When Hf2ZrIr [Cmcm, No. 63] is calculated with DFT-r2SCAN, the shortest Hf–Ir distance is 2.65 Å and the shortest Zr–Ir distance is 2.90 Å.

We ran DFT-r2SCAN on MnIrGe2 [Pmmn, No. 59] and found that its shortest Mn–Ge distance is 2.51 Å and its shortest Ir–Ge distance is 2.55 Å.

When Co2Ni5Rh5 [C2/m, No. 12] is calculated with DFT-r2SCAN, the shortest Co–Rh distance is 2.51 Å, the shortest Co–Ni distance is 2.54 Å, the shortest Ni–Rh distance is 2.55 Å and the Ni–Ni nearest-neighbor distance is 2.56 Å.

We ran DFT-r2SCAN on Sc6InS4 [Cmcm, No. 63] and found that its shortest Sc–S distance is 2.51 Å and its shortest Sc–In distance is 2.95 Å.

We ran DFT-r2SCAN on Li2PdRhF8 [Cmmm, No. 65] and found that its shortest Pd–F distance is 1.94 Å, its shortest Li–F distance is 1.96 Å and its shortest Rh–F distance is 1.96 Å.

We ran DFT-r2SCAN on Cm4Zr3TiO14 [R-3m] and found that its shortest Ti–O distance is 1.98 Å, its shortest Zr–O distance is 2.09 Å and its Cm–O nearest-neighbor distance is 2.29 Å.

We ran r2SCAN+rVV10 on C4H5EuN2O7S [P21/c, No. 14] and found that its shortest Eu–O distance is 2.35 Å.

When Zr4Ta3 [P6/mmm] is calculated with DFT-r2SCAN, the Zr–Zr nearest-neighbor distance is 2.65 Å and the Ta–Ta nearest-neighbor distance is 2.73 Å.

We ran r2SCAN+rVV10 on MgSc2I6 [C2/m, No. 12] and found that its shortest Mg–I distance is 2.89 Å and its shortest Sc–I distance is 2.91 Å.

We ran r2SCAN+U on Sr6Fe5O15 [P1] and found that its shortest Fe–O distance is 1.82 Å and its shortest Sr–O distance is 2.38 Å.

We ran DFT-r2SCAN on HgRhTeO6 [C2/c, No. 15] and found that its shortest Te–O distance is 1.93 Å, its shortest Rh–O distance is 1.94 Å and its shortest Hg–O distance is 2.29 Å.

We ran r2SCAN+rVV10 on C6H8Cl4N4Pd [P21/c, No. 14] and found that its shortest N–H distance is 1.03 Å, its shortest C–H distance is 1.08 Å, its C–C nearest-neighbor distance is 1.40 Å, its shortest H–Cl distance is 2.07 Å and its shortest Pd–Cl distance is 2.32 Å.